Crystal; Functional; Remark; Result; expt.
monoclinic YTaO₄(001)/orthorhombic NaMgF₃(001) interface, coincidence cell 3; r2SCAN+rVV10 with HSE06 band edges; -; "valence band offset (YTaO₄ relative to NaMgF₃) 2.33 eV; conduction band offset (YTaO₄ relative to NaMgF₃) -1.65 eV"; -
orthorhombic Sr₂In₂O₅(100)/cubic GeTe(100) interface; r2SCAN+rVV10 with HSE06 band edges; -; "valence band offset (Sr₂In₂O₅ relative to GeTe) -2.26 eV; conduction band offset (Sr₂In₂O₅ relative to GeTe) -0.246 eV"; -
monoclinic PrCuS₂(001)/hexagonal LaSeF(0001) interface; r2SCAN+rVV10 with HSE06 band edges; 4f levels left out; "valence band offset (PrCuS₂ relative to LaSeF) 1.25 eV; conduction band offset (PrCuS₂ relative to LaSeF) 0.860 eV"; -
cubic InAs(100)/cubic Si(100) interface; r2SCAN+rVV10 with HSE06 band edges; -; "valence band offset (InAs relative to Si) -0.00800 eV; conduction band offset (InAs relative to Si) -0.833 eV"; the interface of Si with InAs: valence band offset = 0.15 eV (in size, (110) face, amorphous Si overlayer, photoemission)